Calculated properties

compound  system  method  remark  result
amorphous indium gallium zinc oxide with an atomic ratio of In:Ga:Zn = 1:3:2  Ga atom (neighbours O at 1.90, 1.95, 1.98 and 2.03 Å; H at 1.69 Å; nearest metal Zn at 2.82 Å; 1.69 Å from the defect) at an O vacancy holding one H (charge -1; as H on metal; the missing O was bonded to 1 Ga and 3 Zn; nearest metals Ga at 1.6 Å, Zn at 1.6 Å, Ga at 2.0 Å, Ga at 3.2 Å and Ga at 3.3 Å)  r²SCAN ΔSCF  not checked against measurements; a learned potential made the glass; it may ionize in a larger cell; metals trap two of the electrons, and in HSE06 such forms are almost never as stable as charge +1; without the cell's charged background, about 0.2 eV higher per unit of positive charge  Ga 2p BE shift vs. mean Ga BE of the defect-free film 0.02 eV
polar orthorhombic (Pca21) Hf0.5Zr0.5O2 with Al on 6.25% of the cation sites and Ta on 6.25% of the cation sites  stress-free, one quasi-random Hf14Zr14Al2Ta2O64 cell, single domain, axis 1 the long one and 3 along the polarization as counted from fluorite  r²SCAN+rVV10  not checked against measurements  elastic modulus C44 87 GPa; elastic modulus C55 80 GPa; elastic modulus C66 120 GPa
α-quartz SiO2(0001) with 9.7 geminal silanols per nm², after replacing 9.7 OH per nm² by Cl  reaction OH(surface) + 1/2 Cl2(g) → Cl(surface) + 1/2 O2(g) + 1/2 H2(g), 1.44 nm² cell  HSE06//r²SCAN+rVV10  not checked against measurements; a rebuilt layer, which a real surface needn't reach  average reaction energy from zero to this coverage 2.21 eV
gallium atom replacing tellurium in a free-standing GaTe monolayer  -  r²SCAN+rVV10 with spin–orbit coupling  such values missed their lab check  (-1/0) thermodynamic transition level above the valence band edge 0.79 eV; (-1/0) thermodynamic transition level below the conduction band edge 0.93 eV; position of the 0/-1 defect transition level relative to E_vac -4.62 eV